[scalar-relativistic LDA] isolated neutral Nb–Re atom pair, lowest-energy electronic solution found, head-on encounter, energy as ECM (remark: not checked against measurements): closest-approach distance at 300 eV = 0.936 Å, closest-approach distance at 1000 eV = 0.709 Å, closest-approach distance at 3000 eV = 0.522 Å
[scalar-relativistic LDA] isolated neutral Be–Ca atom pair, lowest-energy electronic solution found, head-on encounter, energy as ECM (remark: not checked against measurements): closest-approach distance at 1 eV = 2.094 Å, closest-approach distance at 3 eV = 1.693 Å, closest-approach distance at 10 eV = 1.252 Å, closest-approach distance at 30 eV = 0.970 Å, closest-approach distance at 100 eV = 0.696 Å, closest-approach distance at 300 eV = 0.458 Å
[scalar-relativistic Hartree-Fock] isolated neutral Zr–Xe atom pair, lowest-energy electronic solution found, head-on encounter, energy as ECM (remark: not checked against measurements): closest-approach distance at 1 eV = 2.702 Å, closest-approach distance at 3 eV = 2.363 Å, closest-approach distance at 10 eV = 1.997 Å, closest-approach distance at 30 eV = 1.655 Å, closest-approach distance at 100 eV = 1.293 Å, closest-approach distance at 300 eV = 0.984 Å
[scalar-relativistic MP2] isolated neutral Ca–Cu atom pair, lowest-energy electronic solution found, head-on encounter, energy as ECM (remark: not checked against measurements): closest-approach distance at 1 eV = 1.890 Å, closest-approach distance at 3 eV = 1.708 Å, closest-approach distance at 10 eV = 1.438 Å, closest-approach distance at 30 eV = 1.195 Å, closest-approach distance at 100 eV = 0.932 Å, closest-approach distance at 300 eV = 0.708 Å
[scalar-relativistic LDA] isolated neutral C–Ir atom pair, lowest-energy electronic solution found, head-on encounter, energy as ECM (remark: not checked against measurements; lacks spin-orbit coupling, which matters here): closest-approach distance at 1 eV = 1.227 Å, closest-approach distance at 3 eV = 1.201 Å, closest-approach distance at 10 eV = 1.131 Å, closest-approach distance at 30 eV = 1.011 Å, closest-approach distance at 100 eV = 0.830 Å
[scalar-relativistic MP2] an isolated pair of neutral Mn and Rb atoms, lowest electronic state found, head-on collision, by centre-of-mass energy (remark: not checked against measurements; less sure, as one determinant describes the pair poorly): closest-approach distance at 3 eV = 2.155 Å, closest-approach distance at 10 eV = 1.616 Å
[scalar-relativistic Hartree-Fock] isolated neutral H–Co atom pair, lowest-energy electronic solution found, head-on encounter, energy as ECM (remark: not checked against measurements): closest-approach distance at 3000 eV = 0.0767 Å
[scalar-relativistic ωB97M-V] isolated neutral Ne–Lu atom pair, lowest-energy electronic solution found, head-on encounter, energy as ECM (remark: not checked against measurements): closest-approach distance at 1 eV = 2.078 Å, closest-approach distance at 3 eV = 1.764 Å, closest-approach distance at 10 eV = 1.477 Å, closest-approach distance at 30 eV = 1.220 Å, closest-approach distance at 100 eV = 0.936 Å, closest-approach distance at 300 eV = 0.711 Å
[scalar-relativistic Hartree-Fock] an isolated pair of neutral Lu and Au atoms, lowest electronic state found, head-on collision, by centre-of-mass energy (remark: not checked against measurements): closest-approach distance at 1 eV = 2.073 Å, closest-approach distance at 3 eV = 1.980 Å, closest-approach distance at 10 eV = 1.758 Å, closest-approach distance at 30 eV = 1.507 Å, closest-approach distance at 100 eV = 1.231 Å, closest-approach distance at 300 eV = 0.995 Å
[scalar-relativistic r2SCAN] isolated neutral Ag–Cd atom pair, lowest-energy electronic solution found, head-on encounter, energy as ECM (remark: not checked against measurements): closest-approach distance at 1 eV = 2.117 Å, closest-approach distance at 3 eV = 1.966 Å, closest-approach distance at 10 eV = 1.740 Å, closest-approach distance at 30 eV = 1.502 Å, closest-approach distance at 100 eV = 1.222 Å, closest-approach distance at 300 eV = 0.960 Å
[scalar-relativistic r2SCAN] isolated neutral H–Pd atom pair, lowest-energy electronic solution found, head-on encounter, energy as ECM (remark: not checked against measurements): closest-approach distance at 1000 eV = 0.1922 Å, closest-approach distance at 3000 eV = 0.1032 Å
[scalar-relativistic ωB97M-V] isolated neutral B–P atom pair, lowest-energy electronic solution found, head-on encounter, energy as ECM (remark: not checked against measurements): closest-approach distance at 1 eV = 1.308 Å, closest-approach distance at 3 eV = 1.250 Å, closest-approach distance at 10 eV = 1.122 Å, closest-approach distance at 30 eV = 0.930 Å, closest-approach distance at 100 eV = 0.656 Å, closest-approach distance at 300 eV = 0.4523 Å
[scalar-relativistic LDA] isolated neutral Ca–Ca atom pair, lowest-energy electronic solution found, head-on encounter, energy as ECM (remark: not checked against measurements): closest-approach distance at 1 eV = 2.609 Å, closest-approach distance at 3 eV = 2.016 Å, closest-approach distance at 10 eV = 1.618 Å, closest-approach distance at 30 eV = 1.302 Å, closest-approach distance at 100 eV = 0.964 Å, closest-approach distance at 300 eV = 0.721 Å
[scalar-relativistic PBE0] an isolated pair of neutral He and Tl atoms, lowest electronic state found, head-on collision, by centre-of-mass energy (remark: not checked against measurements): closest-approach distance at 300 eV = 0.4907 Å, closest-approach distance at 1000 eV = 0.3107 Å, closest-approach distance at 3000 eV = 0.1884 Å
[scalar-relativistic PBE0] isolated neutral K–Re atom pair, lowest-energy electronic solution found, head-on encounter, energy as ECM (remark: not checked against measurements; lacks spin-orbit coupling, which matters here): closest-approach distance at 1 eV = 2.311 Å, closest-approach distance at 3 eV = 2.001 Å, closest-approach distance at 10 eV = 1.641 Å, closest-approach distance at 30 eV = 1.372 Å, closest-approach distance at 100 eV = 1.080 Å
[scalar-relativistic r2SCAN] isolated neutral He–Rh atom pair, lowest-energy electronic solution found, head-on encounter, energy as ECM (remark: not checked against measurements): closest-approach distance at 1 eV = 1.532 Å, closest-approach distance at 3 eV = 1.301 Å, closest-approach distance at 10 eV = 1.071 Å, closest-approach distance at 30 eV = 0.854 Å, closest-approach distance at 100 eV = 0.622 Å, closest-approach distance at 300 eV = 0.4406 Å
[scalar-relativistic Hartree-Fock] isolated neutral Zn–Pd atom pair, lowest-energy electronic solution found, head-on encounter, energy as ECM (remark: not checked against measurements): closest-approach distance at 1000 eV = 0.615 Å, closest-approach distance at 3000 eV = 0.4453 Å
[scalar-relativistic ωB97M-V] isolated neutral He–Ag atom pair, lowest-energy electronic solution found, head-on encounter, energy as ECM (remark: not checked against measurements): closest-approach distance at 1 eV = 1.734 Å, closest-approach distance at 3 eV = 1.418 Å, closest-approach distance at 10 eV = 1.130 Å, closest-approach distance at 30 eV = 0.885 Å, closest-approach distance at 100 eV = 0.632 Å, closest-approach distance at 300 eV = 0.4439 Å
[scalar-relativistic MP2] isolated neutral Ni–Pb atom pair, lowest-energy electronic solution found, head-on encounter, energy as ECM (remark: not checked against measurements; lacks spin-orbit coupling, which matters here): closest-approach distance at 300 eV = 0.903 Å
[scalar-relativistic PBE0] isolated neutral Ca–Ru atom pair, lowest-energy electronic solution found, head-on encounter, energy as ECM (remark: not checked against measurements): closest-approach distance at 1000 eV = 0.577 Å, closest-approach distance at 3000 eV = 0.3952 Å
[scalar-relativistic Hartree-Fock] isolated neutral Na–Ru atom pair, lowest-energy electronic solution found, head-on encounter, energy as ECM (remark: not checked against measurements): closest-approach distance at 1 eV = 2.211 Å, closest-approach distance at 3 eV = 1.889 Å, closest-approach distance at 10 eV = 1.550 Å, closest-approach distance at 30 eV = 1.256 Å, closest-approach distance at 100 eV = 0.965 Å, closest-approach distance at 300 eV = 0.709 Å
[scalar-relativistic Hartree-Fock] isolated neutral Co–Xe atom pair, lowest-energy electronic solution found, head-on encounter, energy as ECM (remark: not checked against measurements): closest-approach distance at 3 eV = 2.285 Å, closest-approach distance at 10 eV = 1.781 Å, closest-approach distance at 30 eV = 1.438 Å, closest-approach distance at 100 eV = 1.120 Å, closest-approach distance at 300 eV = 0.876 Å, closest-approach distance at 1000 eV = 0.628 Å
[scalar-relativistic PBE0] isolated neutral Sc–Ti atom pair, lowest-energy electronic solution found, head-on encounter, energy as ECM (remark: not checked against measurements): closest-approach distance at 1000 eV = 0.4856 Å, closest-approach distance at 3000 eV = 0.3246 Å
[scalar-relativistic MP2] isolated neutral F–Tc atom pair, lowest-energy electronic solution found, head-on encounter, energy as ECM (remark: not checked against measurements): closest-approach distance at 1000 eV = 0.4581 Å
[scalar-relativistic PBE0] isolated neutral Zn–Hf atom pair, lowest-energy electronic solution found, head-on encounter, energy as ECM (remark: not checked against measurements; lacks spin-orbit coupling, which matters here): closest-approach distance at 1 eV = 2.168 Å, closest-approach distance at 3 eV = 1.960 Å, closest-approach distance at 10 eV = 1.659 Å, closest-approach distance at 30 eV = 1.376 Å, closest-approach distance at 100 eV = 1.097 Å
[scalar-relativistic ωB97M-V] an isolated pair of neutral Cl and Rh atoms, lowest electronic state found, head-on collision, by centre-of-mass energy (remark: not checked against measurements): closest-approach distance at 1 eV = 1.672 Å, closest-approach distance at 3 eV = 1.603 Å, closest-approach distance at 10 eV = 1.454 Å, closest-approach distance at 30 eV = 1.255 Å, closest-approach distance at 100 eV = 1.008 Å, closest-approach distance at 300 eV = 0.793 Å
[scalar-relativistic r2SCAN] isolated neutral Li–Cd atom pair, lowest-energy electronic solution found, head-on encounter, energy as ECM (remark: not checked against measurements): closest-approach distance at 1 eV = 2.002 Å, closest-approach distance at 3 eV = 1.687 Å, closest-approach distance at 10 eV = 1.310 Å, closest-approach distance at 30 eV = 1.016 Å, closest-approach distance at 100 eV = 0.740 Å, closest-approach distance at 300 eV = 0.513 Å
[scalar-relativistic CCSD(T)] isolated neutral Pd–Cd atom pair, lowest-energy electronic solution found, head-on encounter, energy as ECM (remark: not checked against measurements): closest-approach distance at 1 eV = 2.047 Å, closest-approach distance at 3 eV = 1.921 Å, closest-approach distance at 10 eV = 1.717 Å, closest-approach distance at 30 eV = 1.490 Å, closest-approach distance at 100 eV = 1.211 Å, closest-approach distance at 300 eV = 0.952 Å
[scalar-relativistic LDA] isolated neutral Rb–Ir atom pair, lowest-energy electronic solution found, head-on encounter, energy as ECM (remark: not checked against measurements; lacks spin-orbit coupling, which matters here): closest-approach distance at 1 eV = 1.844 Å, closest-approach distance at 3 eV = 1.755 Å, closest-approach distance at 10 eV = 1.605 Å, closest-approach distance at 30 eV = 1.413 Å, closest-approach distance at 100 eV = 1.168 Å
[scalar-relativistic ωB97M-V] isolated neutral Ca–In atom pair, lowest-energy electronic solution found, head-on encounter, energy as ECM (remark: not checked against measurements): closest-approach distance at 1 eV = 2.452 Å, closest-approach distance at 3 eV = 2.138 Å, closest-approach distance at 10 eV = 1.772 Å, closest-approach distance at 30 eV = 1.444 Å, closest-approach distance at 100 eV = 1.110 Å, closest-approach distance at 300 eV = 0.836 Å
[scalar-relativistic MP2] isolated neutral Ga–Rb atom pair, lowest-energy electronic solution found, head-on encounter, energy as ECM (remark: not checked against measurements): closest-approach distance at 1 eV = 2.362 Å, closest-approach distance at 3 eV = 2.076 Å, closest-approach distance at 10 eV = 1.710 Å, closest-approach distance at 30 eV = 1.391 Å, closest-approach distance at 100 eV = 1.073 Å, closest-approach distance at 300 eV = 0.823 Å
[scalar-relativistic r2SCAN] isolated neutral H–Ir atom pair, lowest-energy electronic solution found, head-on encounter, energy as ECM (remark: not checked against measurements): closest-approach distance at 300 eV = 0.3732 Å, closest-approach distance at 1000 eV = 0.2244 Å, closest-approach distance at 3000 eV = 0.1307 Å